Simulation summary

LAK on r²SCAN geometries run on amorphous mixed oxide of indium, gallium and zinc in the atomic proportions 1:4:1, O atom (neighbours Ga at 1.97 Å (which has 6 O), Ga at 2.00 Å (5 O), In at 2.11 Å (6 O), In at 2.30 Å (5 O); 3.09 Å from the defect) at an O vacancy (charge +1; the missing O was bonded to 1 In, 2 Ga and 1 Zn; nearest metals In at 2.1 Å, Ga at 2.4 Å, Zn at 2.6 Å, Ga at 2.8 Å and Zn at 3.2 Å) (remark: a learned potential made the glass; this form is never the stable one in HSE06) finished: integrated s spin density within the atom's PAW sphere = 0.004 electrons, on-site p spin magnetisation within the PAW radius = 0.039 electrons
DFT-r2SCAN run on InGaZnO4 (amorphous, low density, 4.75 g/cm³), O atom (neighbours Ga at 1.87 Å (which has 4 O), In at 2.13 Å (4 O), In at 2.15 Å (4 O); 3.08 Å from the defect) at an O vacancy (charge +1; the missing O was bonded to 1 In, 1 Ga and 1 Zn; nearest metals Zn at 1.9 Å, In at 2.1 Å, Ga at 2.1 Å, Ga at 3.1 Å and Zn at 3.7 Å) (remark: a learned potential made the glass; this form is never the stable one in HSE06) finished: integrated s spin density within the atom's PAW sphere = 0.012 electrons, on-site p spin magnetisation within the PAW radius = 0.070 electrons
DFT-r2SCAN run on amorphous indium-gallium oxide (1:5 In:Ga), Ga atom (neighbours O at 1.86, 1.89 and 1.94 Å; nearest metal In at 2.99 Å; 2.01 Å from the defect) with the most spin in its sphere at an O vacancy holding one H (charge 0; as H on metal; the missing O was bonded to 1 In and 2 Ga; nearest metals Ga at 1.8 Å, Ga at 2.0 Å, In at 2.1 Å, Ga at 3.6 Å and Ga at 3.6 Å) (remark: a learned potential made the glass; it may ionize in a larger cell; this form is never the stable one in HSE06) finished: integrated s spin density within the atom's PAW sphere = 0.189 electrons, on-site p spin magnetisation within the PAW radius = 0.119 electrons, on-site d spin population (PAW sphere) = -0.001 electrons
DFT-r2SCAN run on amorphous Ga2O3, Ga atom (neighbours O at 1.87, 1.88, 1.88, 1.99 and 2.07 Å; nearest metal Ga at 2.86 Å; 2.16 Å from the defect) at an O vacancy (charge +1; the missing O was bonded to 4 Ga; nearest metals Ga at 1.8 Å, Ga at 2.2 Å, Ga at 2.2 Å, Ga at 2.3 Å and Ga at 3.4 Å) (remark: a learned potential made the glass; this form is never the stable one in HSE06) finished: integrated s spin density within the atom's PAW sphere = 0.002 electrons, on-site p spin magnetisation within the PAW radius = 0.001 electrons, on-site d spin population (PAW sphere) = 0.003 electrons
LAK on r²SCAN geometries run on amorphous mixed oxide of indium, gallium and zinc in the atomic proportions 1:2:1, O atom (neighbours Ga at 1.81 Å (which has 4 O), In at 2.18 Å (5 O), In at 2.18 Å (6 O); 2.78 Å from the defect) at an O vacancy (charge +1; the missing O was bonded to 1 In, 1 Ga and 1 Zn; nearest metals In at 1.9 Å, Zn at 2.0 Å, Ga at 2.7 Å, Zn at 3.4 Å and Ga at 3.5 Å) (remark: a learned potential made the glass; it may ionize in a larger cell; this form is never the stable one in HSE06) finished: integrated s spin density within the atom's PAW sphere = 0.005 electrons, on-site p spin magnetisation within the PAW radius = 0.037 electrons
DFT-r2SCAN run on amorphous In-Ga-Zn oxide (In:Ga:Zn = 2:3:1), In atom (neighbours O at 2.09, 2.11, 2.12, 2.22 and 2.29 Å; nearest metal Ga at 3.13 Å; 5.04 Å from the defect) at an O vacancy holding one H (charge 0; as H on metal; the missing O was bonded to 1 In and 2 Ga; nearest metals Ga at 1.9 Å, In at 1.9 Å, Ga at 2.1 Å, Ga at 3.1 Å and Ga at 3.6 Å) (remark: a learned potential made the glass; this form is never the stable one in HSE06) finished: integrated s spin density within the atom's PAW sphere = 0.002 electrons, on-site p spin magnetisation within the PAW radius = 0.001 electrons, on-site d spin population (PAW sphere) = 0.001 electrons
HSE06 on r²SCAN geometries run on amorphous In-Ga-Zn oxide (In:Ga:Zn = 5:1:6), H atom (neighbours Zn at 1.71 Å (which has 3 O), Zn at 1.85 Å (3 O), Zn at 1.96 Å (4 O); nearest O at 2.57 and 2.59 Å; H at 1.96 Å) at an O vacancy holding two H (charge +1; as two H on metals; the missing O was bonded to 4 Zn; nearest metals Zn at 1.8 Å, Zn at 1.9 Å, Zn at 1.9 Å, Zn at 2.1 Å and Ga at 3.5 Å) (remark: a learned potential made the glass; the structure isn't a minimum in HSE06; this form is never the stable one in HSE06) finished: integrated s spin density within the atom's PAW sphere = 0.111 electrons
DFT-r2SCAN run on amorphous gallium-zinc oxide (1:1 Ga:Zn), O atom (neighbours Ga at 1.87 Å (which has 4 O), Zn at 1.99 Å (3 O), Ga at 2.10 Å (5 O), Zn at 2.18 Å (4 O); 3.2 Å from the defect) at an O vacancy (charge +1; the missing O was bonded to 1 Ga and 3 Zn; nearest metals Zn at 1.9 Å, Zn at 2.0 Å, Zn at 2.1 Å, Ga at 2.1 Å and Ga at 3.2 Å) (remark: a learned potential made the glass; this form is never the stable one in HSE06) finished: integrated s spin density within the atom's PAW sphere = 0.005 electrons, on-site p spin magnetisation within the PAW radius = 0.037 electrons
DFT-r2SCAN run on amorphous mixed oxide of indium, gallium and zinc in the atomic proportions 1:1:4, O atom (neighbours Ga at 1.85 Å (which has 4 O), Zn at 1.93 Å (3 O), Zn at 2.23 Å (4 O), In at 2.37 Å (5 O); 3.3 Å from the defect) at an O vacancy (charge +1; the missing O was bonded to 4 Zn; nearest metals Zn at 1.9 Å, Zn at 1.9 Å, Zn at 2.7 Å, Zn at 2.7 Å and Zn at 3.4 Å) (remark: a learned potential made the glass; it may ionize in a larger cell; this form is never the stable one in HSE06) finished: integrated s spin density within the atom's PAW sphere = 0.004 electrons, on-site p spin magnetisation within the PAW radius = 0.040 electrons
LAK on r²SCAN geometries run on amorphous gallium-zinc oxide (5:1 Ga:Zn), Zn atom (neighbours O at 1.94, 1.95, 1.98 and 2.01 Å; nearest metal Ga at 3.15 Å; 2.33 Å from the defect) at interstitial H (charge 0; as H on metal; nearest metals Zn at 1.8 Å, Zn at 2.3 Å, Ga at 2.5 Å, Ga at 2.9 Å and Ga at 3.1 Å) (remark: a learned potential made the glass; this form is never the stable one in HSE06) finished: integrated s spin density within the atom's PAW sphere = -0.002 electrons, on-site p spin magnetisation within the PAW radius = -0.002 electrons, on-site d spin population (PAW sphere) = 0.008 electrons
DFT-r2SCAN run on amorphous mixed oxide of indium, gallium and zinc in the atomic proportions 1:1:2, O atom (neighbours Zn at 1.95 Å (which has 4 O), Zn at 1.99 Å (4 O), In at 2.18 Å (5 O), In at 2.40 Å (5 O); 2.5 Å from the defect) at interstitial H (charge 0; as H on metal; nearest metals Zn at 1.7 Å, Zn at 1.7 Å, Ga at 2.7 Å, Zn at 3.1 Å and In at 3.2 Å) (remark: a learned potential made the glass; the structure isn't a minimum in HSE06; this form is never the stable one in HSE06) finished: integrated s spin density within the atom's PAW sphere = 0.003 electrons, on-site p spin magnetisation within the PAW radius = 0.089 electrons
HSE06 on r²SCAN geometries run on amorphous In-Zn oxide (In:Zn = 1:2), In atom (neighbours O at 2.12, 2.17, 2.18, 2.19 and 2.20 Å; nearest metal Zn at 2.87 Å; 2.19 Å from the defect) at an O vacancy (charge +1; the missing O was bonded to 3 In and 2 Zn; nearest metals Zn at 1.8 Å, In at 2.2 Å, In at 2.4 Å, Zn at 2.5 Å and In at 2.7 Å) (remark: a learned potential made the glass; it may ionize in a larger cell; this form is never the stable one in HSE06) finished: integrated s spin density within the atom's PAW sphere = 0.042 electrons, on-site p spin magnetisation within the PAW radius = 0.036 electrons, on-site d spin population (PAW sphere) = 0.011 electrons
HSE06 on r²SCAN geometries run on amorphous indium-zinc oxide (1:3 In:Zn), In atom (neighbours O at 2.17, 2.23, 2.23, 2.25, 2.28 and 2.31 Å; nearest metal Zn at 2.89 Å; 4.71 Å from the defect) at an O vacancy (charge +1; the missing O was bonded to 1 In and 3 Zn; nearest metals In at 1.9 Å, Zn at 2.2 Å, Zn at 2.5 Å, Zn at 2.5 Å and In at 3.3 Å) (remark: a learned potential made the glass; it may ionize in a larger cell; this form is never the stable one in HSE06) finished: integrated s spin density within the atom's PAW sphere = 0.009 electrons, on-site p spin magnetisation within the PAW radius = 0.001 electrons, on-site d spin population (PAW sphere) = 0.000 electrons
HSE06 on r²SCAN geometries run on amorphous mixed oxide of indium, gallium and zinc in the atomic proportions 3:1:1, Ga atom (neighbours O at 1.85, 1.87 and 1.88 Å; nearest metal In at 3.25 Å; 1.88 Å from the defect) with the most spin in its sphere at an O vacancy (charge +1; the missing O was bonded to 2 In and 1 Ga; nearest metals Ga at 1.9 Å, In at 2.2 Å, In at 2.6 Å, In at 3.5 Å and In at 3.7 Å) (remark: a learned potential made the glass; it may ionize in a larger cell; this form is never the stable one in HSE06) finished: integrated s spin density within the atom's PAW sphere = 0.125 electrons, on-site p spin magnetisation within the PAW radius = 0.080 electrons, on-site d spin population (PAW sphere) = 0.006 electrons
HSE06 on r²SCAN geometries run on amorphous indium-gallium oxide (1:2 In:Ga), In atom (neighbours O at 2.08, 2.14, 2.17, 2.17 and 2.23 Å; nearest metal Ga at 3.14 Å; 4.77 Å from the defect) at an O vacancy holding one H (charge 0; as H on metal; the missing O was bonded to 2 Ga; nearest metals Ga at 1.6 Å, Ga at 1.9 Å, Ga at 2.6 Å, In at 3.2 Å and Ga at 3.5 Å) (remark: a learned potential made the glass; it may ionize in a larger cell; this form is never the stable one in HSE06) finished: integrated s spin density within the atom's PAW sphere = 0.003 electrons, on-site p spin magnetisation within the PAW radius = 0.001 electrons, on-site d spin population (PAW sphere) = 0.000 electrons
LAK on r²SCAN geometries run on amorphous mixed oxide of indium, gallium and zinc in the atomic proportions 1:3:2, O atom (neighbours Ga at 1.86 Å (which has 4 O), In at 2.13 Å (4 O), In at 2.24 Å (6 O); 2.14 Å from the defect) at an O vacancy holding one H (charge 0; as H on metal; the missing O was bonded to 1 In, 1 Ga and 2 Zn; nearest metals Ga at 1.6 Å, Zn at 1.9 Å, In at 2.6 Å, Zn at 2.6 Å and Zn at 3.6 Å) (remark: a learned potential made the glass; it may ionize in a larger cell; this form is never the stable one in HSE06) finished: integrated s spin density within the atom's PAW sphere = 0.007 electrons, on-site p spin magnetisation within the PAW radius = 0.089 electrons
LAK on r²SCAN geometries run on amorphous In-Zn oxide (In:Zn = 5:1), O atom (neighbours In at 2.07 Å (which has 3 O), In at 2.16 Å (6 O), In at 2.28 Å (6 O), In at 2.36 Å (6 O); 3.08 Å from the defect) at an O vacancy (charge +1; the missing O was bonded to 3 In; nearest metals In at 1.8 Å, In at 2.0 Å, In at 2.2 Å, In at 3.6 Å and In at 3.6 Å) (remark: a learned potential made the glass; this form is never the stable one in HSE06) finished: integrated s spin density within the atom's PAW sphere = 0.003 electrons, on-site p spin magnetisation within the PAW radius = 0.064 electrons